Computed values

formula & space group & case & functional & remark & result \\
\hline
OH-terminated α-Al$_{2}$O$_{3}$(0001) with a bridging OH density of 15.3 nm⁻² & - & ordered monolayer of the aminosilane C15H36N2Si (O-H* + R-SiMe2(NMe2) → O-SiMe2R* + HNMe2, R = 11-aminoundecyl), 3.41 molecules/nm², 2 per cell & rev-vdW-DF2 & - & number of gauche bonds in the tails 0 per cell; mean number of bonds to the surface 1 per molecule; mean bond length from the molecule's Si to the surface's O 1.67 Å \\
gaseous Ta(NEtMe)3 & - & name: tris(ethylmethylamido)tantalum & G0W0@ωB97X-D3(BJ)//ωB97X-D3(BJ) & not checked against measurements & binding energy of occupied level 19 (counted from the highest, with levels of like energy grouped) 21.5 eV; binding energy of occupied level 20 (counted from the highest, with levels of like energy grouped) 23.8 eV; binding energy of occupied level 21 (counted from the highest, with levels of like energy grouped) 27.1 eV \\
C on O's site with added F near the interface of amorphous Al2O3 on amorphous InGaZnO4 & - & 2.8 Å into the amorphous InGaZnO4 from interface 1 & DFT-r2SCAN & one site in one model; one charge is only metastable; includes a wider rearrangement of the stack; an unsure charge correction; the same calculation in HSE06 missed its lab check & transition level above valence band of amorphous InGaZnO4 (+5/+4) 2.76 eV \\
solid Os2(C5H4Me)2(CO)4 & - & molecular crystal, space group P21/c, 2 formula units per primitive cell, hypothetical packing copied from the Ru analogue & rev-vdW-DF2 & - & mean Os-C bond length 2.185 Å; mean bridged Os-Os distance 2.764 Å; shortest intermolecular C-H contact 2.57 Å; shortest intermolecular O-H contact 2.31 Å; shortest intermolecular C-C contact 3.47 Å \\
anatase TiO2 & I41/amd & Cr on Ti's site, net spin 2 μB at charge +2 and 1 μB at charge +1 & DFT-HSE06 & the same atoms are lower as another defect; the spin is unsure; the host also self-traps holes; from an extrapolated curve; such barriers missed their lab check, and real ones can be far lower & classical capture barrier from the configuration-coordinate curves (hole capture at charge +1) 0.05 eV; Marcus capture barrier (hole capture at charge +1) 0.06 eV \\
P21/c monoclinic phase of HfO$_{2}$ with Mg dopants on 3.12% of cation sites and Ta co-dopants on 6.25% & - & unstressed, disorder represented by a single Hf$_{29}$Ta$_{2}$MgO$_{64}$ quasirandom cell & DFT-HSE06 & not checked against measurements & shortest edge of the pseudocubic cell 5.113 Å; middle edge of the pseudocubic cell 5.160 Å; longest edge of the pseudocubic cell 5.295 Å \\
Si(110) with an on-top H monolayer (one per top Si) in which F replaces H at an areal density of 7.2 nm⁻² & - & recoil ejection of SiF from the surface, outward momentum normal to the surface imparted to the entire SiF moiety, attached via 3 Si–Si bonds with its Si lying 1.33 Å beneath the topmost atom, 1.25 nm² simulation cell, 0 K & r²SCAN molecular dynamics & not checked against measurements & outward kinetic energy left to the SiF once it has escaped (estimated after a recoil of 8.874 eV) 0.11 eV; outward kinetic energy left to the SiF once it has escaped (estimated after a recoil of 9.362 eV) 0.64 eV \\
the reaction Hf(N(CH3)2)* → Hf(CH3NCH2)* + H* on Si-terminated HfSi(210) (axes b < c < a) & - & - & rev-vdW-DF2 & this method puts whole depositions too far uphill & reaction energy (each species adsorbed separately) 0.21 eV \\
amorphous In-Ga-Zn oxide (In:Ga:Zn = 3:2:1) & - & random atom, defect-free & HSE06 ΔSCF on r²SCAN geometries & not checked against measurements; a learned potential made the glass & core-level O 1s binding-energy shift (relative to its element's mean in the defect-free film, mean over the 4 sites where it's bonded to 2 In, 1 Ga and 1 Zn) 0.23 eV; core-level O 1s binding-energy shift (relative to its element's mean in the defect-free film, mean over the 3 sites where it's bonded to 2 In and 1 Zn) -0.41 eV; core-level O 1s binding-energy shift (relative to its element's mean in the defect-free film, mean over the 7 sites where it's bonded to 3 In and 1 Ga) 0.01 eV; core-level O 1s binding-energy shift (relative to its element's mean in the defect-free film, mean over the 5 sites where it's bonded to 3 In and 1 Zn) -0.11 eV; core-level O 1s binding-energy shift (relative to its element's mean in the defect-free film, mean over the 5 sites where it's bonded to 4 In) -0.26 eV; core-level O 1s binding-energy shift (relative to its element's mean in the defect-free film, mean over the 3 sites where it's bonded to 1 In and 2 Ga) -0.42 eV \\
polar o-Hf$_{0.5}$Zr$_{0.5}$O$_{2}$ with 3.12% of the cations replaced by Zn and 1.56% of the O sites left vacant as compensation & - & film constrained in plane to the (001) net of the polar phase, biaxially strained by +2%, own lowest-energy orientation, alloy modeled by one Zr$_{16}$Hf$_{15}$ZnO$_{63}$ SQS & r²SCAN+rVV10 & - & volume per cation site 34.24 Å³; mean in-plane stress (positive if tensile) 5.7 GPa \\
AlP & F$\bar{4}$3m, #216 & - & DFT-r2SCAN & - & Bader charge of P (on the site beside 4 Al) -2.13 e; Bader charge of Al (on the site beside 4 P) 2.13 e \\
OH-covered β-Ga$_{2}$O$_{3}$(010) (terminal hydroxyl density 5.8 nm⁻², bridging hydroxyl density 5.8 nm⁻²) & - & C atom (in C9H17N2Zr; bonded to 3 H and N; one of 4 alike) of the adsorbed product of the step O-H* + ZrCp(NMe2)3 → O-Zr(C5H5)(NMe2)2* + HNMe2, θ = 0.73 nm⁻² & r²SCAN+rVV10 & the product may have lower forms & shortest bond length C-H 1.09 Å; longest bond length C-H 1.11 Å; bond length C-N 1.45 Å; height above the adsorbate-free surface's top heavy atom 1.7 Å \\